First-principles data

* ferroelectric orthorhombic HfO2, Al_{Hf}–F_{O} center, charge -1, spin 1/2, on the O site with 3 Hf at a mean 2.10 Å, about C1 symmetry, nucleus: Hf with 7 O at 2.04 to 2.27 Å, 5.94 Å from the atom with the most spin: PBEsol on HSE06 geometries (remark: hardly checked against measurements for such a metal; this charge is never the stable one; the electron may be partly the host's own; the orbital term is left out, and may be large; the isotropic part lacks core polarization) ¹⁷⁷Hf isotropic hyperfine parameter a_iso 14.6 MHz, dipolar ¹⁷⁷Hf hyperfine coupling constant T (A∥ = a_iso + 2T) 0.41 MHz